DFT results

When the Au₆Cu₅In (001) surface (P2/m) (slab thickness = 6.6 Å) is calculated with HSE06 (remark: doubtful), the electronic density of states near the Fermi level (within about 0.2 eV) is 0.342 states/eV per atom.

When a neutral B vacancy in Zr3InB (Pm-3m) (35-atom cell) is calculated with BEEF-vdW, the electronic density of states near the Fermi level (within about 0.4 eV) is 0.731 states/eV per atom.

When a neutral Nb vacancy in NbMo6 (R-3) (35-atom cell, Nb-rich) is calculated with r2SCAN, the defect formation energy is 3.70 eV.

When Mg8Al4Ta4SeN15 (P1) is calculated with GW (G₀W₀@r²SCAN), the calculated widest gap in the density of states around E_F is 3.111 eV and the calculated gap between the highest occupied and lowest unoccupied levels is 0.992 eV.

We ran HSE06 on neutral B_C (site 1 of 3) in BeB₂C₂ (Pmmn) (relative to the pure elements, supercell of 40 atoms) (remark: doubtful: it includes the strain energy of another functional's geometry) and found that its defect formation energy is 2.98 eV.

When the Rh₃Ni₂CuAl₆ (001) surface (C2/m) (slab thickness = 6.2 Å) is calculated with HSE06, the calculated energy gap is 0.00 eV.

We ran PBEsol on Ba₃Nb₂S₇ (I4/mmm) and found that its electronic density of states near the Fermi level (within about 0.4 eV) is 0.260 states/eV per atom.

When VSn₂S₄Se₂ (C2/m) is calculated with HSE06+D3(BJ), the maximum local spin moment is 1.100 μ_B.